When an intermetallic Mg<sub>4</sub>AgCu(100) slab (space group I422) (13.0 Å thick film) is calculated with r2SCAN, the surface energy per unit area is 1.1 J/m².